Simulation summary

- MoCr4 (I4/m), (100)-oriented surface, 6.5 Å film: MS0 electronic density of states near the Fermi level (within about 0.2 eV) 1.069 states/eV per atom
- LaIrAs2, (11-20) film, about 10 Å thick (on the ordered crystal's own axes), with Y for the outermost La: DFT-r2SCAN electronic density of states near the Fermi level (within about 0.2 eV) 0.431 states/eV per atom
- Hf2Au3 (P4/nmm), (100) surface, 7.0 Å film: DFT-PBEsol electronic density of states near the Fermi level (within about 0.2 eV) 0.647 states/eV per atom
- InNiBi (F-43m), (110)-oriented surface, 4.5 Å film: optPBE-vdW electronic density of states near the Fermi level (within about 0.2 eV) 0.511 states/eV per atom
- Sc2ZrIn (I-4m2): DFT (LDA) electronic density of states near the Fermi level (within about 0.2 eV) 1.298 states/eV per atom, mean carrier speed at the Fermi energy 1.820 10⁵ m/s
- Ru2Rh3Pt4 (C2/m), (100)-oriented surface, 16.4 Å film: r²SCAN+SOC electronic density of states near the Fermi level (within about 0.2 eV) 1.335 states/eV per atom
- CoNiAs (P-62m), (10-10)-oriented surface, 20.8 Å film: DFT-HSE06 electronic density of states near the Fermi level (within about 0.2 eV) 0.346 states/eV per atom
- Ni4Zn (I4/m), (110)-oriented surface, 3.9 Å film: DFT-HSE06 (remark: doubtful: the cells may be in different spin or electronic states, so their differences needn't come from the stated change) electronic density of states near the Fermi level (within about 0.2 eV) 0.212 states/eV per atom, spin polarization near EF -11.25 %, max. atomic spin moment ms 1.016 μ_B